Simulation summary

Formula  Symmetry  System  Functional  Remark  Result
orthorhombic AuURbTe3  Cmcm  -  HSE  doubtful  theoretical band gap 1.1 eV
monoclinic SbTeSe(100)  C2/m  6.3-Å-thick slab  mTASK  -  vacuum work function 5.2 eV